Simulation summary

Within r²SCAN+rVV10, AlN(10-10), with one OH on each top Al and one H on each top N, after replacing 4.3 OH per nm² by F (0.93 nm² cell) (remark: from a provisional projection; the starting surface has a lower form) is found to have a F-Al ICOHP (avg.), added F attached to 1 Al of -7.63 eV and a mean ICOBI per F–Al bond, added F with 1 Al neighbors of 0.61.